Calculated properties

Q: What does PBEsol give for tetragonal ZrIn2Si (I4/mmm, #139)?
A: The lowest optical phonon at the zone centre (negative if imaginary) is 81.49 cm⁻¹, the resistivity from phonons at 300 K (in the basal plane) is 29.97 μΩ cm, the resistivity from phonons at 300 K (along c) is 23.46 μΩ cm, the electron-phonon coupling constant λ is 0.688 and the electrons' mean free path at 300 K is 4.732 nm.

Q: What does r2SCAN give for In4GaAsSb4 (Imm2) (-2.4% biaxial strain in the (001) plane)?
A: The lowest optical phonon at the zone centre (negative if imaginary) is 33.79 cm⁻¹.

Task: estimate the SevenNet-0 (machine-learned potential) result for tetragonal CaLa2Li3 (P4/mmm, #123).
Answer: lowest optical phonon at the zone centre (negative if imaginary) 52.10 cm⁻¹

Q: What does PBEsol give for rhombohedral KNaBa2Br6 (R3, #146) (biaxial ε∥ = -1.5%, (0001) plane)?
A: The lowest optical phonon at the zone centre (negative if imaginary) is 35.79 cm⁻¹, the mean electronic relative permittivity is 2.895, the long-wavelength refractive index (mean over directions) is 1.701 and the birefringence (extraordinary less ordinary index) is -0.004.